First-principles data

r2SCAN gives CaMg2S3 in No. 71 a V/N of 19.5 A^3/atom.